Simulation summary

r²SCAN+rVV10 predicts that CoSeBr [Pmmn, No. 59] has a net magnetic moment of 0.0 μB per atom.

r²SCAN gives the Fe5Cr4(110) surface [I4/mmm, No. 139] (11.8 Å thin film) (remark: doubtful: the run may have ended in a false, metastable or unconverged electronic or spin state) a net magnetic moment of 1.3 μB per atom.

r²SCAN predicts that NiPtFe2 [I4/mmm, No. 139] has a net magnetic moment of 1.8 μB per atom.

r²SCAN gives the Zn3CoTi4(110) surface [P4/mmm, No. 123] (4.3 Å thin film) a net magnetic moment of 0.5 μB per atom.